First-principles data

DFT-PBEsol gives InGaS₃ (R3c, No. 161) a lattice constant a of 6.362 Å, a lattice constant c of 17.03 Å, a density of 4.685 g/cm³, a mean distance to the nearest neighbour of 2.433 Å and a mean distance from In to its 6 nearest neighbours of 2.605 Å.